Calculated properties

hybrid DFT (HSE06) run on Ti₄RhAg, (110)-oriented film, roughly 8 Å in thickness, outermost Rh sites occupied by Cu (remark: doubtful) finished: vacuum work function = 3.85 eV
PBEsol+DMFT run on MnCr2O8 (P-3) finished: theoretical bandgap = 1.71 eV
MS0 run on Ag₂Cu₃ (I4/mmm, No. 139) (remark: doubtful: it includes the strain energy of another functional's geometry) finished: formation energy per atom = 0.07 eV/atom
r2SCAN+SOC run on Y₆Pd₃In₂₂Sn₂ (P2, No. 3), two widely spaced dopants (remark: doubtful: it includes the strain energy of another functional's geometry) finished: pair association energy (negative favors association) = 0.282 eV
PBE0 run on InGaP2 (P3m1), neutral P vacancy (next to 3 Ga and 1 In), 36-atom cell (remark: doubtful) finished: net spin magnetic moment per cell = 1 Bohr magnetons
hybrid DFT (HSE06) run on KIBr2 (R-3m), Cl substituting for Br, 1 in 14 finished: substitution energy E_sub = -0.19 eV
DFT (r2SCAN) run on Hf₂ZrNi₄Sb₄ (I-42m, No. 121), Co replacing Ni (Co_Ni), 1 out of 16 finished: a = 6.054 Å, unit-cell edge length c = 11.95 Å, ⟨dNN⟩ (dopant site, 7-fold coordination) = 2.624 Å, change in cell volume per atom = 0.055 %
r2SCAN+SOC run on Rh2CuAl8 (C2/m) finished: mean density of states in a window of roughly ±0.4 eV centred on EF = 0.279 states/eV per atom
DFT (LDA) run on MgZn2InGaO6 (Pm) finished: formation energy per atom = -2.16 eV/atom
DFT (r2SCAN) run on CoPt₄Ni₃Si₄ (Pm, No. 6) finished: a = 5.869 Å, lattice constant b = 3.682 Å, unit-cell edge length c = 7.022 Å
mBEEF run on La₂YSnN (P2/m, No. 10) finished: mean density of states in a window of roughly ±0.4 eV centred on EF = 0.733 states/eV per atom
MS2 run on BaMg₂FeH₈ (P-3m1, No. 164), (10-10) slab, 3.9 Å thick film finished: VBM depth below vacuum = 4.00 eV
DFT (r2SCAN) run on YPdSn (P31m), Ni substituting for Pd (next to 6 Sn and 3 Y), 1 in 9 finished: substitution energy E_sub = 0.72 eV
DFT-PBEsol run on InBi (indium bismuthide) (P-6m2, No. 187) (remark: doubtful: the cells may differ in a second way, such as a distortion that only some of them made, so their differences needn't come from the stated change) finished: mean density of states in a window of roughly ±0.4 eV centred on EF = 0.514 states/eV per atom
DFT-PBEsol run on W4Mn (I4/m) (remark: without LO-TO splitting) finished: highest optical phonon frequency at Γ = 222 cm-1
r2SCAN+rVV10 run on RbKZnGe (Amm2, No. 38), Ba replacing K (Ba_K), 1 out of 8 (remark: doubtful) finished: net spin magnetic moment per cell = 0.000 Bohr magnetons, maximum site-projected spin moment = 0.000 Bohr magnetons
DFT-PBEsol run on IrRhNiAl₃ (P3m1, No. 156), neutral missing Rh atom (v_Rh), relative to the pure elements, supercell of 36 atoms finished: ΔEf = 1.51 eV
r2SCAN+rVV10 run on BaCaZnP₂ (Cmc2₁, No. 36), (100) slab, 8.3 Å thick film finished: surface energy per unit area = 1.06 J m-2
HISS run on BaAg₃Te₃ (R-3, No. 148), Se replacing Te (Se_Te), 1 out of 12 finished: mean density of states in a window of roughly ±0.4 eV centred on EF = 0.506 states/eV per atom
DFT-PBEsol run on NbS₂ (niobium disulphide), isolated sheet finished: mean density of states in a window of roughly ±0.4 eV centred on EF = 0.499 states/eV per atom
DFT (r2SCAN) run on HfCoSi (Pnma, No. 62), Pd replacing Co (Pd_Co), 1 out of 8 finished: a = 6.389 Å, lattice constant b = 3.812 Å, unit-cell edge length c = 7.118 Å, ⟨dNN⟩ (dopant site, 4-fold coordination) = 2.452 Å, change in cell volume per atom = 1.642 %
hybrid DFT (HSE06) run on Hf₂N (dihafnium nitride) (Pnnm, No. 58) finished: mean density of states in a window of roughly ±0.2 eV centred on EF = 0.316 states/eV per atom
PET-MAD-S 1.6 (machine-learned potential) run on Ca₂GaBi₄ (I4/mmm, No. 139), neutral Bi-on-Ca antisite (Bi_Ca), relative to the pure elements, supercell of 28 atoms finished: ΔEf = 3.09 eV
hybrid DFT (HSE06) run on HfTa₅N₆ (P-3m1, No. 164), B replacing N (B_N) (site 3 of 3), 1 out of 24 finished: mean density of states in a window of roughly ±0.4 eV centred on EF = 0.243 states/eV per atom
hybrid DFT (HSE06) run on NpOS (P4/nmm, No. 129), neutral missing O atom (v_O), 24 atoms per supercell finished: net spin magnetic moment per cell = 25.99 Bohr magnetons, maximum site-projected spin moment = 2.770 Bohr magnetons
PET-OMat-S (machine-learned potential) run on β-cobalt pyroarsenate (C2/m, No. 12), (110) slab, 9.9 Å thick film (remark: doubtful: the cells may differ in a second way, such as a distortion that only some of them made, so their differences needn't come from the stated change) finished: surface energy per unit area = 0.39 J m-2
rSCAN run on Sn₂Ge₃Si₇ (Pm, No. 6), P replacing Ge (P_Ge) (site 2 of 3), 1 out of 6 (remark: doubtful: it includes the strain energy of another functional's geometry) finished: substitution energy E_sub = 0.57 eV
hybrid DFT (HSE06) run on Hf₂Rh₆C (Fm-3m, No. 225), neutral missing C atom (v_C), 36 atoms per supercell finished: mean density of states in a window of roughly ±0.4 eV centred on EF = 0.484 states/eV per atom
r2SCAN+SOC run on Y₆Sb₅Se (C2/m, No. 12), (010) slab, 6.4 Å thick film (remark: doubtful: it includes the strain energy of another functional's geometry) finished: surface energy per unit area = 1.22 J m-2
HSEsol run on CsSnSb (C2/m, No. 12), neutral missing Sb atom (v_Sb), 36 atoms per supercell finished: mean density of states in a window of roughly ±0.4 eV centred on EF = 0.147 states/eV per atom
hybrid DFT (HSE06) run on PbSnS₂ (R-3m, No. 166), neutral S-on-Sn antisite (S_Sn), relative to the pure elements, supercell of 32 atoms (remark: doubtful: it includes the strain energy of another functional's geometry) finished: ΔEf = 2.14 eV
hybrid DFT (HSE06) run on MgPt6Pd (Fm-3m), Li substituting for Mg, 1 in 4 finished: mean density of states in a window of roughly ±0.4 eV centred on EF = 0.738 states/eV per atom